Computed values

Calculations on Zr5Te6 (space group P-3m1) with DFT-PBEsol yield a density of states within about 0.4 eV of the Fermi level of 0.588 states/eV per atom.
Calculations on a neutral Ag-on-Cu antisite (site 3 of 3) in Ag2Cu3NiSn2 (space group Pm) (32-atom cell) with DFT-PBEsol yield a density of states within about 0.4 eV of the Fermi level of 0.364 states/eV per atom.
With DFT-PBEsol, we obtain for a substitutional molybdenum impurity at the vanadium site in L12 VPd3 (site fraction 1/8) a density of states within about 0.4 eV of the Fermi level of 0.991 states/eV per atom, a spin polarisation near the Fermi level of 74.87 %, a net spin moment of the cell of 10.48 μB and a largest spin moment on one atom of 1.474 μB.
Calculations on a neutral Zn vacancy in MgSc2Zn (space group P4mm) (32-atom cell) with DFT-HSE06 yield a density of states within about 0.4 eV of the Fermi level of 0.709 states/eV per atom.
With DFT-r2SCAN, we obtain for B substituting for Ge (site 10 of 12) in SnGe3 (space group Cm) (1 in 36) a density of states within about 0.4 eV of the Fermi level of 0.095 states/eV per atom.
Calculations on Sc15WSi32 (space group P1) with r2SCAN+SOC yield a density of states within about 0.4 eV of the Fermi level of 0.340 states/eV per atom.
Calculations on the (11-20) surface of SrPdSb (space group P63/mmc) (4.5 Å film) with BEEF-vdW yield a density of states within about 0.4 eV of the Fermi level of 0.803 states/eV per atom.
With DFT-HSE06, we obtain for a neutral missing copper atom (11-fold site) in intermetallic Cu7Zn2 (space group P-62m, #189) (periodic cell with 27 atoms) a density of states within about 0.4 eV of the Fermi level of 0.230 states/eV per atom.